Computed values

silicon-nitrogen glass (42.9 at.% Si and 57.1 at.% N), osmium replacing silicon (OsSi), mean over sites, Fermi level at the valence band's top, against hcp Os and Si by r2SCAN (remark: the same calculation in HSE06 failed its lab check in oxides; a learned potential made the glass) → E_f (q = +2) 5.46 eV, E_f (q = +1) 4.91 eV, E_f (q = 0) 5.46 eV, E_f (q = -1) 7.09 eV, E_f (q = -2) 9.38 eV
TiCoCu in Cmcm by r2SCAN with spin–orbit coupling → m_orb(Co) for M ∥ a 0.034 μB, orbital moment of Co for c-axis magnetisation 0.035 μB
tetragonal Cu2FePt5 in I4/mmm, No. 139 by r2SCAN with spin–orbit coupling → MCA constant -0.16 MJ/m³, magnetic anisotropy ΔE -0.11 meV per magnetic atom
Sr2CaGa in I-4 by r2SCAN → electric field gradient (EFG) Vzz at calcium nuclei -2.28 ×10²¹ V/m², asymmetry parameter η of the Ca EFG tensor 0.82, absolute value of the nuclear quadrupole coupling constant of calcium 2.25 MHz, highest NQR transition frequency for Ca 0.447 MHz, electric field gradient (EFG) Vzz at gallium nuclei 3.06 ×10²¹ V/m², asymmetry parameter η of the Ga EFG tensor 0.70
monoclinic P2PtS6 in C2, No. 5 by r2SCAN+rVV10 → √⟨u_a²⟩ of S at 298 K 0.095 Å, b-axis RMS displacement of S at 298 K 0.096 Å, root mean square atomic displacement (S, ∥ c, 298 K) 0.118 Å
rucklidgeite (PbBi2Te4) in R-3m, electrons by r2SCAN with spin–orbit coupling (remark: The undoped crystal's own electrons and holes change the coefficient by 10 μV/K or more up to 10¹⁸ per cm³ at 300 K, up to 10¹⁹ at 600 K and up to 10²⁰ at 900 K, and the second set's often at heavier doping and lower temperature too. Those values, of which some even have their sign reversed, hang on the gap, and on giving electrons and holes the same relaxation time. r2SCAN usually makes a gap too narrow. HSE06 gives these bands a gap of 0.11 eV) → Seebeck coefficient S at T = 900 K and doping concentration 1e+19 cm⁻³ 19 μV K⁻¹
Ni13Pt2 in P-1 by r2SCAN → electric field gradient (EFG) Vzz at platinum nuclei 9.22 ×10²¹ V/m², asymmetry parameter η of the Pt EFG tensor 0.26
tetragonal CoFeO6Sr2 in I4/mmm, No. 139 by r2SCAN → Curie point temperature 436 K
monoclinic AuLaSnTe3 in P2_1/m, No. 11 by r2SCAN+rVV10 → electric field gradient (EFG) Vzz at gold nuclei 4.10 ×10²¹ V/m², asymmetry parameter η of the Au EFG tensor 0.87
trigonal BiK3O9Os2 in P-3m1, No. 164 by r2SCAN → electric field gradient (EFG) Vzz at bismuth nuclei -2.38 ×10²¹ V/m², absolute value of the nuclear quadrupole coupling constant of bismuth 24.3 MHz, highest NQR transition frequency for Bi 4.06 MHz, electric field gradient (EFG) Vzz at osmium nuclei -3.52 ×10²¹ V/m², asymmetry parameter η of the Os EFG tensor 0.00
tetragonal IrZn2 in I4/mmm, No. 139 by r2SCAN → electric field gradient (EFG) Vzz at iridium nuclei 3.36 ×10²¹ V/m², asymmetry parameter η of the Ir EFG tensor 0.00, absolute value of the nuclear quadrupole coupling constant of iridium 66.3 MHz, highest NQR transition frequency for Ir 33.1 MHz
YFeGa5 in P4/mmm by r2SCAN with spin–orbit coupling → orbital moment of Fe for c-axis magnetisation 0.045 μB, m_orb(Fe) for M ∥ a 0.057 μB
MgIn/Ge(100) by r2SCAN with HSE06 band edges (remark: this method failed its lab check) → p-type Schottky barrier 0.22 eV
FeSi-type AuBe by r2SCAN → electric field gradient (EFG) Vzz at gold nuclei -4.78 ×10²¹ V/m², asymmetry parameter η of the Au EFG tensor 0.00, absolute value of the nuclear quadrupole coupling constant of gold 63.2 MHz, highest NQR transition frequency for Au 31.6 MHz
Sr2GaSbO6 in I4/m, Ga on Sb's site, in the growth that favours it most by r2SCAN with HSE06 band edges → formation energy at the VBM for charge state +1 1.90 eV
orthorhombic CuO4V in Imma, No. 74 by r2SCAN+rVV10 and r2SCAN → effective mass of the hole polaron 5.8 mₑ
orthorhombic AuGaLaZn2 in Imm2, No. 44 by r2SCAN → electric field gradient (EFG) Vzz at gold nuclei 6.87 ×10²¹ V/m², asymmetry parameter η of the Au EFG tensor 0.15
monoclinic Bi2O2S3Sr2 in C2/m, No. 12, oxygen-on-sulfur antisite defect (OS), site 4i at 0.37 0 0.29, in the growth that favours it most by r2SCAN with HSE06 band edges → formation energy at the VBM for charge state 0 1.00 eV
Ba3In2O6(001) (I4/mmm) with a NbP(001) (I4_1md) overlayer by r2SCAN+rVV10 → shortest interatomic distance across the interface 2.92 Å, interface dipole 0.88 eV
trigonal AgAu6La2 in P-3m1, No. 164, 197Au Mössbauer spectroscopy by r2SCAN → quadrupole splitting (QS) at the Au site -1.34 mm/s, electric field gradient (EFG) Vzz at gold nuclei -12.6 ×10²¹ V/m², asymmetry parameter η of the Au EFG tensor 0.01
rhombohedral Au2BaIn in R-3m, No. 166 by r2SCAN → electric field gradient (EFG) Vzz at gold nuclei 25.2 ×10²¹ V/m², asymmetry parameter η of the Au EFG tensor 0.00
orthorhombic AuCs3Pb4 in Pmmn, No. 59, 197Au Mössbauer spectroscopy by r2SCAN → quadrupole splitting (QS) at the Au site -4.03 mm/s, electric field gradient (EFG) Vzz at gold nuclei -37.9 ×10²¹ V/m², asymmetry parameter η of the Au EFG tensor 0.10
monoclinic Ni6Rh2V in C2/m, No. 12 by r2SCAN with spin–orbit coupling → MCA constant 0.38 MJ/m³, magnetic anisotropy ΔE 0.027 meV per magnetic atom, μ₀H_a 2.2 T, magnetic hardness parameter κ 1.61, theoretical maximum energy product 37 kJ/m³
orthorhombic CoSiZr2 in Amm2, No. 38 by r2SCAN with spin–orbit coupling → MCA constant 0.049 MJ/m³, magnetic anisotropy ΔE 0.022 meV per magnetic atom